{"compound": "La2NbVO8", "space_group": "I-4", "method": "SevenNet-0 (machine-learned potential)", "VRH shear modulus G [GPa]": 33.79, "VRH Young's modulus [GPa]": 92.14, "elastic stiffness constant C11 [GPa]": 169.0, "elastic stiffness constant C12 [GPa]": 109.9, "elastic stiffness constant C13 [GPa]": 79.41, "elastic stiffness constant C33 [GPa]": 146.0}
{"compound": "HfSnSi2O8", "space_group": "I-4m2", "method": "SevenNet-l3i5 (machine-learned potential)", "VRH shear modulus G [GPa]": 90.68, "VRH Young's modulus [GPa]": 236.5, "elastic stiffness constant C11 [GPa]": 367.3, "elastic stiffness constant C12 [GPa]": 60.06, "elastic stiffness constant C13 [GPa]": 140.4, "elastic stiffness constant C33 [GPa]": 418.4}